Computed values

formula  space group  case  functional  atomic volume [Å^3/atom]
Co3PtNi4  P4/mmm  -  DFT-r2SCAN  11.4
Rh4AuCd3  P4/mmm  -  BEEF-vdW  17.1
Rh5Cu2  Immm  -2.4% uniaxial strain along [001]  DFT-HSE06  13.0
CrRh6Au  P4/mmm  -  SevenNet-l3i5 (machine-learned potential)  14.5